Computed values

Crystal, Space group, System, expt., Functional, Remark, Result
MgY2Cu, "P4mm, No. 99", in the MgY2Ag lattice, -, DFT (PBEsol), doubtful: two programs disagree under PBEsol, "resistivity times mean free path, ρλ (along c) 18.28 10⁻¹⁶ Ω m²"
Ni2B, C2/m, -, "Ni2B (tetragonal, I4/mcm): formation enthalpy = -63.8 kJ/mol (298 K)", DFT-LDA, doubtful: it includes the strain energy of another functional's geometry, energy of formation -0.3 eV per atom
Cu2In, "Cmcm, No. 63", at 2 GPa, -, HISS, -, density of states within about 0.2 eV of the Fermi level 0.185 states/eV per atom
YZrB4, "P6/mmm, No. 191", -, -, HSE12, -, computed band gap 0.0 eV
Cd2Zn2SeTe3, "R3m, No. 160", -, -, B3PW91, -, computed smallest direct gap 1.656 eV
Y3ScC2Se2, "P3m1, No. 156", -, -, PET-OMat-S (machine-learned potential), -, energy of formation -1.2 eV per atom
In2AlNAs2, "P3m1, No. 156", -, -, r2SCAN meta-GGA, -, energy of formation -0.2 eV per atom
V2Al, "Cmcm, No. 63", "(010) biaxial strain, ε∥ = +3%, ε⊥ = 0", -, HSE06 hybrid DFT, -, lowest optical phonon at the zone centre (negative if imaginary) -155.4 cm⁻¹
Pb3ZnTe4, "C2/m, No. 12", in the Pb3CdTe4 lattice, -, HSE06 hybrid DFT, -, computed smallest direct gap 1.196 eV
TlCu3O2, "P2, No. 3", at 10 GPa, -, r2SCAN meta-GGA, -, volume 13 Å³ per atom
Pt2GeSi, "Fm-3m, No. 225", -, -, MACE-MPA-0 (machine-learned potential), without LO-TO splitting, top optical phonon 160 cm⁻¹
Zr3TaC2N2, "R-3m, No. 166", +1.5% (0001) biaxial strain, -, PET-OMat-S (machine-learned potential), -, volume 12 Å³ per atom